First-principles data

At the r2SCAN ΔSCF level, the Si–F complex (Si_La–F_O) in hexagonal lanthanum(III) oxide in #164 (charge 0, on the O site with 4 La at 2.37 to 2.45 Å, atom: Si with 3 O at 1.72 to 1.82 Å, part of the defect) (remark: such values missed their lab check; the frozen core may make Si's shifts 10 to 20% too large) shows a Si 2p binding energy minus that of silicon substituting for lanthanum in charge state +1 of -1.60 eV, a Si 2p BE shift due to initial-state effects, relative to the Si-on-La defect at q = +1 of -1.01 eV and a final-state contribution to the Si 2p core-level shift relative to Si on the La site in charge state +1 of -0.59 eV. According to r2SCAN, an O atom (bonded to 2 In and 1 Ga; 2.73 Å from the defect) at an O vacancy (charge +2; the missing O was bonded to 4 In; nearest metals In at 2.3 Å, In at 2.4 Å, In at 2.6 Å, In at 2.7 Å and Ga at 3.3 Å) in a-InGaZnO (In:Ga:Zn = 3:2:1) (remark: not checked against measurements; a learned potential made the glass; the structure isn't a minimum in HSE06; without the cell's charged background, about 0.2 eV higher per unit of positive charge; with the core hole its sign may differ) has an O 1s binding energy shift without final-state effects, relative to the O average in the defect-free film of 0.34 eV and an initial-state O 1s core-level shift (CLS) from the same atom's binding energy in the pristine structure of 0.26 eV. At the RPBE on r2SCAN geometries level, Au migration by the vacancy mechanism in Ti2AlC in P63/mmc (on Al's site, paired with a vacancy of Al) (remark: the same calculation in r2SCAN missed its lab check; diffusion in real samples may be far faster) shows an activation energy of diffusion with equilibrium vacancies, referenced to bulk Al of 3.43 eV. According to r2SCAN, a Zr dopant on a Hf site (Zr_Hf) in o-hafnium dioxide in #29 (total spin moment of 0 μB in the 0 charge state and 1 μB in the -1 charge state) (remark: from an extrapolated curve; such barriers missed their lab check, and real ones can be far lower) has an electron capture barrier E_b (classical, CCD, initial charge state q = 0) of 0.11 eV and a Marcus-theory energy barrier to electron capture, initial charge 0 of 0.13 eV. At the PBEsol on HSE06 geometries level, interstitial H (charge +1; 5.7 Å into the amorphous HfO2 from the interface; nearest its centre are H at 0.0 Å, O at 1.0 Å and O at 1.8 Å) in a stack of amorphous InGa3Zn2O8 with an amorphous HfO2 overlayer (remark: atoms' shifts narrowly missed their lab check; one small model of the interface; includes a wider rearrangement of the stack) shows a defect-induced initial-state ΔE_B(O 1s) for one atom at a distance of 1.0 Å from the defect center of 0.78 eV, a defect-induced initial-state ΔE_B(O 1s) for one atom at a distance of 1.8 Å from the defect center of 0.30 eV, a defect-induced initial-state ΔE_B(O 1s) for one atom at a distance of 2.4 Å from the defect center of 0.01 eV, a defect-induced initial-state ΔE_B(Hf 4f) for one atom at a distance of 2.4 Å from the defect center of 0.05 eV, a defect-induced initial-state ΔE_B(O 1s) for one atom at a distance of 2.5 Å from the defect center of 0.20 eV and a defect-induced initial-state ΔE_B(Hf 4f) for one atom at a distance of 2.6 Å from the defect center of 0.27 eV. According to r2SCAN, migration of the Sb interstitial in θ-aluminium oxide (path: the lowest for long-range travel along one line, charge -1) (remark: not checked against measurements) has a migration barrier of 0.32 eV, a migration volume ΔV_m = ∂E_m/∂P of 3.4 Å^3, a rate of change of the diffusion barrier with equibiaxial tensile strain in the (001) plane of -7 meV/% and a change in migration barrier per unit tensile strain, uniaxial stress along [100] of -3 meV/%. At the PBEsol level, the tetragonal (P42/nmc) phase of HfO2 doped with Sr on 6.25% of cation sites, with 3.12% of the O sites vacant for charge compensation (coherent with the (001) plane of the polar phase at 0% biaxial strain, in its own most stable orientation, one SQS supercell (Hf30Sr2O62)) (remark: the same calculation in r2SCAN+rVV10 missed its lab check; the tetragonal cell is distorted, and is tetragonal only on average) shows a relative energy with respect to the ferroelectric Pca2_1 film of -1.2 meV per formula unit. At the HSE06 on r2SCAN geometries level, Si-site Mo at the Si-core 90° partial (Shockley type, basal plane) in hexagonal SiC (carborundum) in #186 (4H polytype, Burgers vector 1/3⟨1-100⟩, line along ⟨11-20⟩, glide plane (0001), core structure: glide set, with the single-period reconstruction, one defect per 12.3 Å of line) (remark: not checked against measurements) shows a stable q (core site, E_F − E_V = E_g/2) of 0.00 e, a stable q (bulk site, E_F − E_V = E_g/2) of 0.00 e, a (+1/0) transition level above the bulk valence band maximum for the defect at the dislocation core of 1.37 eV, a (0/-1) transition level above the bulk valence band maximum for the defect at the dislocation core of 2.35 eV, a charge transition level ε(+2/+1) in the bulk, relative to the VBM of 0.54 eV and a charge transition level ε(+1/0) in the bulk, relative to the VBM of 1.19 eV. At the PBEsol on HSE06 geometries level, interstitial O (charge 0; 0.5 Å into the amorphous Si3N4 from the interface; nearest its centre are O at 0.0 Å, Si at 1.6 Å and Si at 1.6 Å) in a stack of SiO2 on Si3N4 (remark: atoms' shifts narrowly missed their lab check; one small model of the interface) shows a defect-induced chemical shift of the silicon 2p binding energy (initial state, one atom, higher-valued of 2 environments at 3.7 Å from the defect centre) of 0.09 eV and a defect-induced initial-state ΔE_B(N 1s) for one atom at a distance of 3.8 Å from the defect center of 0.24 eV. At the rev-vdW-DF2 level, the surface reaction Mo(C6H6)(CO)3* → Mo(cyclo[CCHCHCHCHCH])(CO)3* + H* on Mo(110) precovered to 1.7 × 10¹⁴ C6H6 per cm² (slab cell with a surface area of 1.75 nm²) (remark: the barrier may be too high, as the path starts above the reactants' lowest state) shows a breaking C-H bond distance at the TS of 1.36 Å, a ν_imag of the transition state (magnitude, slab frozen) of 650 cm^-1, a net Bader charge of the adsorbate at the transition state of -2.45 e and a ZPE correction to E_a,fwd of -0.17 eV. At the DD-r2SCAN level, the vacancy–Si complex (V_Ga–Si_As) in GaAs (gallium(III) arsenide) (most stable configuration of each charge state) shows a defect relaxation volume in charge state -2 at E_F = E_VBM of -13.3 Å^3, a relaxation volume of the defect with charge -2, electron chemical potential at the CBM of -49.8 Å^3, a dE_f/dε_∥ ((001) biaxial strain, tension positive, charge state -2, E_F = E_VBM) of 71 meV/%, a strain derivative of the defect formation energy for uniaxial stress along [110] (tensile strain positive), charge state -2, E_F at the VBM, minimum over defect orientations of -3 meV/% and a formation energy change per unit tensile strain under [110] uniaxial stress, highest value over orientations, q = -2, E_F at the valence band maximum of 74 meV/%. According to r2SCAN, an additional yttrium atom in the amorphous Ti47N33O20 matrix (largest interstitial voids as initial sites, relaxed, arithmetic mean over sites) (remark: this method missed its lab check; a learned potential made the glass; other atoms move most in some hops; single hops understate the barrier to diffusion) has a lowest barrier for a single hop of 1.93 eV and an E_sol at the saddle point of the easiest hop, referenced to bulk Y of 0.63 eV.